Simulation summary

[RPBE//rev-vdW-DF2] elementary step CHCHCHCHCCHCH* + O* → CHCHCCHCHCHC* + OH* on Rh(100) (remark: not checked against measurements): reaction energy with each species adsorbed separately = -0.25 eV